First-principles data

When Fe2IrRh6 (C2/m) is calculated with DFT-PBEsol, the density of states N(E) averaged over approximately EF ± 0.2 eV is 1.218 states/eV per atom, the DOS spin polarization near EF is 20.70 % and the maximum spin magnetic moment on a single atom is 2.665 Bohr magnetons. When the (101) facet of Ga₄ScTi₂ (I4/mmm) (4.2-Å-thick slab) is calculated with BEEF-vdW, the density of states N(E) averaged over approximately EF ± 0.2 eV is 1.701 states/eV per atom. We ran r²SCAN+rVV10 on the (101̄0) facet of CoRh₅ (P3̄m1) (9.2-Å-thick slab) and found that its density of states N(E) averaged over approximately EF ± 0.2 eV is 1.375 states/eV per atom, its DOS spin polarization near EF is -11.99 % and its maximum spin magnetic moment on a single atom is 2.217 Bohr magnetons. When the (100) facet of Ge₂NdRu₂ (I4/mmm) (4.2-Å-thick slab) is calculated with DFT-r2SCAN, the density of states N(E) averaged over approximately EF ± 0.2 eV is 1.028 states/eV per atom. We ran DFT-PBEsol on the (001) facet of S₄SnV (P2₁/c) (9.3-Å-thick slab) and found that its density of states N(E) averaged over approximately EF ± 0.2 eV is 0.373 states/eV per atom, its DOS spin polarization near EF is 14.05 % and its maximum spin magnetic moment on a single atom is 1.574 Bohr magnetons. We ran SOGGA on the (110) facet of Co₃Fe₄Ni₂Pt (P4mm) (8.0-Å-thick slab) and found that its density of states N(E) averaged over approximately EF ± 0.2 eV is 0.825 states/eV per atom, its DOS spin polarization near EF is -57.53 % and its maximum spin magnetic moment on a single atom is 2.940 Bohr magnetons. When AsP (P21/m) is calculated with optB86b-vdW, the density of states N(E) averaged over approximately EF ± 0.2 eV is 0.147 states/eV per atom. We ran DFT-PBEsol on the (110) facet of Hf₃Pd₂Ti (P4mm) (4.6-Å-thick slab) and found that its density of states N(E) averaged over approximately EF ± 0.2 eV is 1.145 states/eV per atom. We ran SOGGA on FeNi₃ (P4/nmm) and found that its density of states N(E) averaged over approximately EF ± 0.2 eV is 1.296 states/eV per atom, its DOS spin polarization near EF is -68.35 % and its maximum spin magnetic moment on a single atom is 2.526 Bohr magnetons. In experiments on FeNi3 (phase not stated), the ordered moment is 2.97 μB (for Fe, ordered alloy, order about 0.9 assumed, neutron diffraction). We ran DFT-PBEsol on a (100) surface slab of AlRu₄Ti₃ (~9 Å thick ({110} of the parent cubic lattice), outermost Al replaced by Ir) and found that its density of states N(E) averaged over approximately EF ± 0.2 eV is 0.894 states/eV per atom. When the (001) surface of TiAl8 (I4/mmm) (3.9 Å film) is calculated with DFT-r2SCAN (remark: doubtful), the density of states N(E) averaged over approximately EF ± 0.2 eV is 0.549 states/eV per atom. When CuSbTi (I4/mmm) is calculated with DFT-r2SCAN, the density of states N(E) averaged over approximately EF ± 0.2 eV is 0.535 states/eV per atom. We ran HISS on HfTiSi (P-62m) and found that its density of states N(E) averaged over approximately EF ± 0.2 eV is 0.330 states/eV per atom. When OSc₃Sn (P4/mbm) is calculated with BEEF-vdW, the density of states N(E) averaged over approximately EF ± 0.2 eV is 0.795 states/eV per atom. We ran DFT-HSE06 on the (112̄0) facet of SbSc₂Te (R3m) (8.1-Å-thick slab) and found that its density of states N(E) averaged over approximately EF ± 0.2 eV is 0.337 states/eV per atom. We ran DFT-HSE06 on the (101̄0) facet of CdLaPd (P6̄2m) (19.8-Å-thick slab) and found that its density of states N(E) averaged over approximately EF ± 0.2 eV is 0.615 states/eV per atom.